Computed values

V$_{6}$CN$_{2}$ [P$\bar{3}$1m, trigonal], same cell size and shape as Ta$_{6}$CN$_{2}$
functional: DFT-r2SCAN
electronic DOS in a window of about ±0.2 eV centered on the Fermi energy: 0.765 states/eV per atom

Y$_{3}$PdAg$_{2}$ [P$\bar{3}$m1, trigonal], same cell size and shape as Y$_{3}$PdZn$_{2}$
functional: DFT-HSE06
electronic DOS in a window of about ±0.2 eV centered on the Fermi energy: 0.523 states/eV per atom

SrGdZn$_{2}$Ga$_{2}$ [P$\bar{3}$m1, trigonal]
functional: LDA+U+SOC
electronic DOS in a window of about ±0.2 eV centered on the Fermi energy: 0.379 states/eV per atom
maximum local spin moment: 6.878 μB
magnitude of the largest atomic orbital magnetic moment: 0.006 μB

HfCuSn [F$\bar{4}$3m, cubic]
functional: vdW-DF3-opt1
electronic DOS in a window of about ±0.2 eV centered on the Fermi energy: 0.501 states/eV per atom
mean Fermi speed: 5.618 10⁵ m/s

La$_{2}$InCd [P4/mmm, tetragonal]
functional: DFT-HSE06
electronic DOS in a window of about ±0.2 eV centered on the Fermi energy: 0.768 states/eV per atom
mean Fermi speed: 2.850 10⁵ m/s

BaMg$_{3}$La$_{2}$ [P4/mmm, tetragonal], -4.5% strain along [110], no Poisson relaxation
functional: DFT (LDA)
electronic DOS in a window of about ±0.2 eV centered on the Fermi energy: 0.874 states/eV per atom
ΔE vs. the undeformed cell: 14.38 meV atom⁻¹
σ (uniaxial, tension positive): -3.312 GPa

Hf$_{4}$N [Cmmm, orthorhombic], same cell size and shape as Ti$_{4}$N
functional: SCAN+rVV10
electronic DOS in a window of about ±0.2 eV centered on the Fermi energy: 0.486 states/eV per atom

ordered Hf$_{0.5}$Zr$_{0.5}$PS [Imm2, orthorhombic]
functional: DFT-PBEsol
electronic DOS in a window of about ±0.2 eV centered on the Fermi energy: 0.155 states/eV per atom
G$_{VRH}$: 83.58 GPa
polycrystalline Young's modulus (Hill): 205.8 GPa
isotropic Poisson ratio (VRH): 0.231
polycrystalline longitudinal sound velocity: 6.134 km/s
aggregate shear-wave velocity V$_{S}$: 3.627 km/s